Computed values

Within r²SCAN, cubic NaLi3Cl4 (space group Pm-3m) (remark: doubtful: the cell and its end members may not have kept one structure) is found to have a mixing enthalpy with respect to Fm-3m NaCl and Fm-3m LiCl of 30.62 meV/atom.